{"compound": "Hg4Al2GeTe5Br8", "space_group": "I-4", "method": "derived from HSE06 and from an estimate of the branch point (r2SCAN+rVV10)", "shifted branch-point energy relative to the conduction band minimum [eV]": -0.44}
{"compound": "orthorhombic Ga3TlO6", "space_group": "Pna2_1", "method": "derived from HSE06 and from an estimate of the branch point (r2SCAN+rVV10)", "shifted branch-point energy relative to the conduction band minimum [eV]": 0.65}
{"compound": "Mg3Al2SnTe8", "space_group": "P-4", "method": "derived from HSE06 and from an estimate of the branch point (r2SCAN+rVV10)", "shifted branch-point energy relative to the conduction band minimum [eV]": -0.30}
{"compound": "orthorhombic InCd3NS3", "space_group": "Pmn2_1", "method": "derived from HSE06 and from an estimate of the branch point (r2SCAN+rVV10)", "shifted branch-point energy relative to the conduction band minimum [eV]": -0.08}